Simulation summary

formula; symmetry; system; theory; remark; result
VNi5Cu2; I4/mmm; (001) surface; RPBE; -; ΔE_H (RPBE) -0.32 eV
Ti10O13; C2/m; -; DFT-PBEsol; -; enthalpy of formation -2.88 eV/atom
triclinic Sc2Zr5O13; P-1; -; DFT (r2SCAN); -; bulk modulus B 212 GPa
rhombohedral Mg2IrCu3(0001) surface; R-3m; -; DFT-PBEsol; -; E_surf 1.61 J/m²
MnGe53; F-43m; -; DFT (r2SCAN); -; volume 22.9 Å³ per atom
orthorhombic InAsSe; Pnma; -; r2SCAN+rVV10; -; "elongation of the equilibrium crystal habit 1.09; Wulff shape flatness 3.01; fractional area of the dominant set of symmetry-equivalent faces on the Wulff polyhedron 60 %; surface energy weighted by Wulff facet area fractions 0.37 J/m²; energy of formation for a particle 5 nanometres in size -0.313 eV/atom; Wulff crystal sphericity 0.741"
ScV2Al20; Fd-3m; -; DFT (r2SCAN); -; average formation energy E_f for a vacancy set 0.60 eV
AgRh2S4; Fd-3m; (311) surface; DFT (r2SCAN); -; E_surf 0.82 J/m²
rhombohedral ordered Mg0.5Cd0.5TiO3; R3; -; hybrid DFT (HSE06); -; "calculated minimum direct energy gap 5.06 eV; calculated band gap in the presence of spin-orbit coupling 4.89 eV; D_calc 4.99 g/cm^3; energy relative to the most stable decomposition products 11 meV atom⁻¹"
Pd4Al3Ge; R3; (10-11) surface; RPBE; -; "ΔE_H (RPBE) 0.03 eV; ΔE_S (RPBE) -1.031 eV; ΔE_H* − ΔE_S* (RPBE) 1.06 eV"
cubic Na3Pd(111) surface; Fm-3m; -; DFT (r2SCAN); -; E_surf 0.29 J/m²
orthorhombic Sm3Ga4; Immm; -; DFT (r2SCAN); "4f moments left out; the magnetic order is undecided"; net spin moment 0.11 μ_B/atom
monoclinic Ag2CdGeSe2S2; C2; -; r2SCAN+rVV10; -; net spin moment 0.00 μ_B/atom
Zr2S; Pnnm; -; DFT (r2SCAN); -; net spin moment 0.00 μ_B/atom
tetragonal zinc orthotitanate(001) surface; -; -; DFT (r2SCAN); may be polar; E_surf 1.63 J/m²
hexagonal MgAu2Ga(11-20) surface; P6_3/mmc; -; r2SCAN+rVV10; -; electron work function 4.65 eV
2H-barium nickelate(10-10) surface; -; NM calculation; r2SCAN+U; -; E_surf 0.69 J/m²
tetragonal ordered Mg0.25Hg0.5Cd0.25S; I-42m; cobalt in an interstitial position; the study of a defect (r2SCAN+rVV10, against HSE06's band edges); -; "defect formation energy at mid-gap under the most favorable growth conditions 0.92 eV; formation energy of the interstitial with the Fermi level at midgap, referenced to the pure element 0.26 eV"
ZrSe2S; P21/m; -; the study of doping limits (r2SCAN+rVV10, against HSE06's band edges); -; Fermi-level limit for hole doping, measured upward from the top of the valence band -0.41 eV
rhombohedral Zr4O; R-3; -; DFT-PBEsol; -; volume 18.5 Å³ per atom
β-silicon nitride; -; magnesium in an interstitial position; the study of a defect (r2SCAN, against HSE06's band edges); -; "defect formation energy at mid-gap under the most favorable growth conditions 3.12 eV; formation energy of the interstitial with the Fermi level at midgap, referenced to the pure element 2.14 eV"
cubic Y12Ni6Pb; Im-3; -; r2SCAN+rVV10; -; bulk modulus B 62 GPa
Th5Pb4; P63/mcm; -; DFT (r2SCAN); -; net spin moment 0.00 μ_B/atom
SrRh3Sb2; C2/m; -; DFT (r2SCAN); -; bulk modulus B 120 GPa